{"compound": "orthorhombic UO₂", "space_group": "Cmce, #64", "method": "r²SCAN+U", "calculated minimum direct band gap [eV]": 1.65, "expt.": "UO2 (Fm-3m): band gap = 2.3 eV"}
{"compound": "cubic KIrCd₃", "space_group": "Pm3̄m, #221", "method": "DFT-r2SCAN", "mass per unit volume [g/cm³]": 6.63, "signed distance to the hull of all other phases (positive above) [meV/atom]": 45, "cohesive energy (E_coh) [eV/atom]": 2.28, "total density of states (TDOS) at EF [per eV per atom]": 0.29}
{"compound": "NaTlO2", "space_group": "R-3m", "method": "G0W0 with spin-orbit coupling", "calculated energy band gap [eV]": 1.97}
{"compound": "hexagonal Rh₃Pd₃Sn₂Ge", "space_group": "P6̄2m, #189", "method": "DFT-r2SCAN", "B0 [GPa]": 169}
{"compound": "tetragonal BaZnS₂", "space_group": "I4̄2d, #122", "method": "DFT-r2SCAN", "E_form [eV/atom]": -1.61}
{"compound": "orthorhombic BaInO₂F", "space_group": "Pmma, #51", "method": "DFT-r2SCAN", "volume [Å^3/atom]": 15.3}
{"compound": "hexagonal Sc₃Ti₂Sn₃", "space_group": "P6₃/mcm, #193", "method": "DFT-PBE", "net magnetic moment μ [μ_B/atom]": 0.00}
{"compound": "NiSn(BO3)2", "space_group": "R-3", "method": "r²SCAN+U", "calculated energy band gap [eV]": 3.97}